a 4-layer stack of BN in Ab Bc Ab Ba stacking (stacking notation starts at the bottom, capitals mark anions) was studied in HSE06 on r2SCAN+rVV10 geometries (remark: not checked against measurements), where its mean on-site electrostatic potential of layer 2 with respect to that of layer 1 (layers labeled from the bottom) equals 130.2 mV, its mean on-site electrostatic potential of layer 3 with respect to that of layer 2 (layers labeled from the bottom) equals -111.4 mV and its mean on-site electrostatic potential of layer 4 with respect to that of layer 3 (layers labeled from the bottom) equals -23.3 mV.

Within rev-vdW-DF2, a 5-layer stack of MoS2 in AbA BcB CaC AbA BaB stacking (stacking notation starts at the bottom, capitals mark anions) (remark: not checked against measurements) is found to have a mean on-site electrostatic potential of layer 2 with respect to that of layer 1 (layers labeled from the bottom) of -52.8 mV, a mean on-site electrostatic potential of layer 3 with respect to that of layer 2 (layers labeled from the bottom) of -63.0 mV, a mean on-site electrostatic potential of layer 4 with respect to that of layer 3 (layers labeled from the bottom) of -63.4 mV and a mean on-site electrostatic potential of layer 5 with respect to that of layer 4 (layers labeled from the bottom) of -10.3 mV.

Within DFT-LDA, a 5-layer stack of WSe2 in AbA BcB CaC AbA BaB stacking (sites lettered from the bottom, anions in capitals) (remark: not checked against measurements) is found to have a mean on-site electrostatic potential of layer 2 with respect to that of layer 1 (layers labeled from the bottom) of -52.1 mV, a mean on-site electrostatic potential of layer 3 with respect to that of layer 2 (layers labeled from the bottom) of -65.7 mV, a mean on-site electrostatic potential of layer 4 with respect to that of layer 3 (layers labeled from the bottom) of -64.2 mV and a mean on-site electrostatic potential of layer 5 with respect to that of layer 4 (layers labeled from the bottom) of -14.5 mV.

Within rev-vdW-DF2 with spin-orbit coupling, a 5-layer stack of WS2 in AbA BcB CaC BcB AbA stacking (stacking notation starts at the bottom, capitals mark anions) (remark: not checked against measurements) is found to have a mean on-site electrostatic potential of layer 2 with respect to that of layer 1 (layers labeled from the bottom) of -51.8 mV, a mean on-site electrostatic potential of layer 3 with respect to that of layer 2 (layers labeled from the bottom) of -59.7 mV, a mean on-site electrostatic potential of layer 4 with respect to that of layer 3 (layers labeled from the bottom) of 59.7 mV and a mean on-site electrostatic potential of layer 5 with respect to that of layer 4 (layers labeled from the bottom) of 51.8 mV.